{"compound": "Al1 O6 Sc1 Y2(11-20)", "space_group": "R-3, #148", "system": "8.2 Å film", "method": "N12", "electron affinity [eV]": 2.14}
{"compound": "delta′-Ti2N(101)", "system": "14.9 Å film", "method": "r2SCAN+rVV10", "work function [eV]": 2.94}
{"compound": "Al3B5N5P3", "space_group": "Cm", "method": "HSEsol", "computed smallest direct gap [eV]": 2.833, "hole mass (harmonic mean over directions) [m_e]": 0.466}
{"compound": "F4 Ir1(010)", "space_group": "Fdd2, #43", "system": "9.5 Å film", "method": "hybrid DFT (HSE06)", "largest spin moment on one atom [μB]": 1.558}
{"compound": "Cl6 K2 Pu1", "space_group": "C2/m, #12", "method": "hybrid DFT (HSE06)", "largest spin moment on one atom [μB]": 3.924}
{"compound": "1T-TaS2", "method": "hybrid DFT (HSE06)", "density of states within about 0.4 eV of the Fermi level [states/eV per atom]": 0.394}
{"compound": "Ta5Mo", "space_group": "P-3m1", "system": "(10-10) surface, 4.0 Å film", "method": "hybrid DFT (HSE06)", "work function [eV]": 4.04}
{"compound": "Au1 C1 Ir1 Y2", "space_group": "P4/mmm, #123", "system": "substitutional Ni impurity at the Au site (Ni_Au), 12.5% Ni", "method": "DFT (r2SCAN)", "lattice constant a [Å]": 5.000, "lattice constant c [Å]": 3.830, "mean distance from the doped site to its 22 nearest neighbours [Å]": 3.575, "change in volume per atom [%]": -0.478}
{"compound": "In3 Li1 Na2 Nb3 Rh3", "space_group": "Imm2, #44", "method": "hybrid DFT (HSE06)", "mean distance from Na to its 8 nearest neighbours [Å]": 2.794}
{"compound": "Ge2 Pd1 Y2(100)", "space_group": "P4/mbm, #127", "system": "6.8 Å film", "method": "DFT (PBEsol)", "remark": "doubtful", "density of states within about 0.2 eV of the Fermi level [states/eV per atom]": 0.711}
{"compound": "Sc4BiSb2", "space_group": "I-42d", "system": "Cd substituting for Sb, 1 in 8", "method": "DFT (r2SCAN)", "lattice constant a [Å]": 8.775, "lattice constant c [Å]": 8.707, "mean distance from the doped site to its 8 nearest neighbours [Å]": 3.026, "change in volume per atom [%]": 0.055}
{"compound": "Ba2 O6 Ru1 Ti1", "space_group": "P4/mmm, #123", "method": "DFT (r2SCAN)", "density of states within about 0.4 eV of the Fermi level [states/eV per atom]": 0.356}
{"compound": "As1 Be2 P1 Sr1(100)", "space_group": "I4mm, #107", "system": "3.7 Å film", "method": "DFT (r2SCAN)", "remark": "doubtful: the cells may differ in a second way, such as a distortion that only some of them made, so their differences needn't come from the stated change", "electron affinity [eV]": 2.92}
{"compound": "HfGe2", "space_group": "Cmcm", "system": "(100) surface, 3.8 Å film", "method": "DFT (r2SCAN)", "surface energy [J/m²]": 1.56}
{"compound": "ordered Zn0.5Cd0.5S0.25Se0.5Te0.25", "space_group": "Amm2, #38", "method": "PBEsol+D3(BJ)", "mean electron effective mass [electron masses]": 0.07}
{"compound": "S3 Se1 Sn1 Ti1", "space_group": "Imm2, #44", "method": "DFT (PBEsol)", "formation energy [eV per atom]": -0.80}
{"compound": "Pd14 Sn1 Zr1", "space_group": "P4/mmm, #123", "method": "DFT (r2SCAN)", "lattice constant a [Å]": 5.614, "lattice constant c [Å]": 7.857}
{"compound": "Sr5Ca3Ni2S12", "space_group": "R32", "method": "optPBE-vdW", "remark": "doubtful: it includes the strain energy of another functional's geometry", "energy of mixing from Ca4NiS6 and Sr4NiS6 in the R-3c structure [meV/atom]": 20.38}
{"compound": "S5 Se5 Sn4 V1", "space_group": "P3m1, #156", "system": "neutral Sn vacancy (Vac_Sn) (site 3 of 4), 45-atom cell", "method": "BEEF-vdW", "remark": "doubtful: the cells may differ in a second way, such as a distortion that only some of them made, so their differences needn't come from the stated change", "largest spin moment on one atom [μB]": 1.576}
{"compound": "Hf2NbMoC4", "space_group": "R3m", "system": "(11-20) surface, 4.8 Å film", "method": "DFT (r2SCAN)", "surface energy [J/m²]": 3.40}
{"compound": "Au3Cu", "space_group": "R-3m", "system": "(10-10) surface, 8.2 Å film", "method": "HSEsol", "density of states within about 0.2 eV of the Fermi level [states/eV per atom]": 0.256}
{"compound": "Sc3RhNi2", "space_group": "P4/mmm", "system": "(110) surface, 8.9 Å film", "method": "DFT (PBEsol)", "work function [eV]": 3.77}
{"compound": "Al8 Mo3(100)", "space_group": "C2/m, #12", "system": "13.5 Å film", "method": "HSEsol", "work function [eV]": 4.06}
{"compound": "Sn1 Te5", "system": "(100)-oriented film, about 11 Å thick, with S for the outermost Te", "method": "PBEsol+SOC", "density of states within about 0.2 eV of the Fermi level [states/eV per atom]": 0.463}